First-principles data

RPBE gives diffusion of the N vacancy along the Σ5 (310)[001] symmetric tilt grain boundary in rock-salt ZrN (remark: not checked against measurements) a segregation energy from the same defect in bulk ZrN (negative if bound) of -0.32 eV. BEEF-vdW on rescaled rev-vdW-DF2 geometries gives Ir in place of one Al atom in the top plane of the Al-terminated θ-CuAl2(001) surface (Ir relaxes off the site) (remark: the same calculation in rev-vdW-DF2 missed its lab check on pure metals; run without spin, though it may be magnetic) a substitution energy (Ir taken from solid Ir, Al returned to solid Al) of -0.72 eV and a segregation energy (from the like site 4.7 Å deep, negative if this site is favored) of -0.08 eV.